Simulation summary

Task: estimate the rev-vdW-DF2 result for the band of the Mo-N stretch of N bonded to Mo and Si (mixed with the Si-N stretch of N bonded to Mo and Si; twist of NH2 bonded to two Si; one mode per cell) at the reacting site before the step N-MoCl4* + NH3 → N-MoCl3(NH2)* + HCl (earlier: MoCl5 binds at N-H and loses Cl as HCl; one surface proton had also moved) on β-Si$_{3}$N$_{4}$(0001) surface terminated with 6.0 NH$_{2}$ and 6.0 NH per nm² (1.5 nm² per periodic cell) (remark: not checked against measurements).
Answer: IR intensity per cell with the field normal to the surface 180 km/mol

Task: estimate the r2SCAN+rVV10 result for the band of the Si-O stretch of OH bonded to Si (the lower in wavenumber of 2 such; 2 modes per cell) at the reacting site after the step O-SiMe3* + Sn(NMe2)4 → O-Sn(NMe2)3* + SiMe3(NMe2) (earlier: SiMe3(NMe2) binds at O-H and loses NMe2 as HNMe2) on alpha-cristobalite SiO$_{2}$ (101) surface carrying 4.9 × 10¹⁴ single silanols/cm² (1.6 nm² per periodic cell) (remark: not checked against measurements; the product may have lower forms).
Answer: IR intensity per cell with the field normal to the surface 35 km/mol

Q: What does r2SCAN+rVV10 give for the band of the skeletal bend at N bonded to two C and two Ru (mixed with the motion of the slab's own bonds; the 3rd highest in wavenumber of 3 such; one mode per cell) at the reacting site after the step Ti(NMe2)4 → Ti(NMe2)3* + NMe2* on Ru(0001), with a quarter layer of O in hcp hollows (2×2) (1.0 nm² cell) (remark: not checked against measurements; the product may have lower forms)?
A: The IR intensity per cell with the field normal to the surface is 0.2 km/mol.

Q: What does GGA-PBEsol give for the band of the rock of AsH2 bonded to Ge (one mode per cell) at the reacting site after the step AsH3(g) → AsH2* + H* (at the two atoms of one dimer (bare Ge and bare Ge)) on clean Si(001)-2×1, with its top two layers of Ge (2.4 nm² cell) (remark: not checked against measurements; the product may have lower forms; rough, from few k-points)?
A: The IR intensity per cell summed over both in-plane directions is 89 km/mol.

Q: What does rev-vdW-DF2 give for the band of the Mo-O stretch of O bonded to C and three Mo (the higher in wavenumber of 2 such; one mode per cell) at the reacting site before the step OMe* + H* → MeOH (earlier: MeOH dissociates at a bond to H) on bare Mo(110) surface (1.1 nm² per periodic cell) (remark: not checked against measurements)?
A: The IR intensity per cell with the field normal to the surface is 0.0 km/mol.

Q: What does GGA-PBEsol give for the band of the rock of CH3 bonded to Si (the highest in wavenumber of 3 such; 3 modes per cell) at the reacting site after the step O-H* + SiMe3(NMe2) → O-SiMe3* + HNMe2 on OH-terminated amorphous HfO$_{2}$ (6.7 OH nm⁻²) (1.2 nm² per periodic cell) (remark: not checked against measurements; one small patch, and a learned potential made the glass; the product may have lower forms)?
A: The IR intensity per cell with the field normal to the surface is 25 km/mol.